| Crystal | System | Method | Shortest bond from adsorbate Zn to surface Ir [Å] | Shortest bond from adsorbate C to surface Ir [Å] |
|---|---|---|---|---|
| ZnEt2 adsorbed on Ir(111), with a quarter layer of O in fcc hollows (2×2) | coverage 0.98 per nm², reacted: split into ZnC2H5 (on Ir) and C2H5 (on Ir), 1 Zn-C bond opened | r2SCAN+rVV10 | 2.58 | 2.13 |